{"compound": "orthorhombic Fe2WO6", "space_group": "Pbcn", "method": "r²SCAN+U", "O vacancy formation energy E_vac at the surface [eV]": 2.59}
{"compound": "monoclinic Y2V3O9", "space_group": "P21", "method": "r²SCAN+U", "O vacancy formation energy E_vac at the surface [eV]": 3.51}
{"compound": "orthorhombic MgVO3", "space_group": "Pnma", "system": "element: O, face: (1 0 0)", "method": "r²SCAN+U", "O vacancy formation energy E_vac at the surface [eV]": 3.22}
{"compound": "double perovskite barium nickel tungstate", "system": "element: O, face: (1 0 0)", "method": "r²SCAN+U", "O vacancy formation energy E_vac at the surface [eV]": 4.99}
{"compound": "triclinic BaV8O16", "space_group": "P-1", "method": "r²SCAN+U", "O vacancy formation energy E_vac at the surface [eV]": 2.93}
{"compound": "triclinic SrBiVO5", "space_group": "P-1", "method": "r²SCAN+U", "O vacancy formation energy E_vac at the surface [eV]": 3.70}
{"compound": "monoclinic Ca2CoIrO6", "space_group": "P21/c", "method": "r²SCAN", "O vacancy formation energy E_vac at the surface [eV]": 1.47}
{"compound": "orthorhombic Co2Mn3O8", "space_group": "Pmn21", "method": "r²SCAN+U", "O vacancy formation energy E_vac at the surface [eV]": 1.96}
{"compound": "triclinic cadmium orthoborate", "space_group": "P-1", "method": "r²SCAN", "O vacancy formation energy E_vac at the surface [eV]": 4.19}
{"compound": "MgV3O9", "space_group": "C2/c", "method": "r²SCAN+U", "O vacancy formation energy E_vac at the surface [eV]": -0.13}
{"compound": "tetragonal CaV4O9", "space_group": "P4/n", "system": "element: O, face: (1 0 0)", "method": "r²SCAN+U", "O vacancy formation energy E_vac at the surface [eV]": 3.38}
{"compound": "rhodonite (manganese metasilicate)", "method": "r²SCAN+U", "O vacancy formation energy E_vac at the surface [eV]": 5.28}
{"compound": "ilmenite-type zinc metagermanate", "space_group": "R-3", "method": "r²SCAN", "O vacancy formation energy E_vac at the surface [eV]": 4.50}
{"compound": "monoclinic AlV3O9", "space_group": "C2/c", "method": "r²SCAN+U", "O vacancy formation energy E_vac at the surface [eV]": 2.83}
{"compound": "Pb2Ti3O8", "space_group": "C2/m", "method": "r²SCAN", "O vacancy formation energy E_vac at the surface [eV]": 4.88}
{"compound": "monoclinic Li3CoFe2O6", "space_group": "C2/m", "method": "r²SCAN", "O vacancy formation energy E_vac at the surface [eV]": 3.04}
{"compound": "trigonal RbK3Os2O6", "space_group": "P-3", "method": "r²SCAN", "O vacancy formation energy E_vac at the surface [eV]": 3.42}
{"compound": "Ca6HfO8", "space_group": "Fm-3m", "method": "r²SCAN", "O vacancy formation energy E_vac at the surface [eV]": 6.23}
{"compound": "Ba7Ca2Mn3Nb2O20", "space_group": "R-3m", "method": "r²SCAN+U", "O vacancy formation energy E_vac at the surface [eV]": 2.55}
{"compound": "orthorhombic Bi2Fe4O9", "space_group": "Pbam", "method": "r²SCAN+U", "O vacancy formation energy E_vac at the surface [eV]": 2.36}
{"compound": "orthorhombic BaDy2NiO5", "space_group": "Immm", "method": "r²SCAN+U", "O vacancy formation energy E_vac at the surface [eV]": 4.88}
{"compound": "cubic CaMo2O4", "space_group": "Fd-3m", "method": "r²SCAN+U", "O vacancy formation energy E_vac at the surface [eV]": 5.14}
{"compound": "rhombohedral SrCa2V2O8", "space_group": "R-3", "method": "r²SCAN+U", "O vacancy formation energy E_vac at the surface [eV]": 4.58}
{"compound": "monoclinic NbVO4", "space_group": "P21/c", "method": "r²SCAN+U", "O vacancy formation energy E_vac at the surface [eV]": 4.31}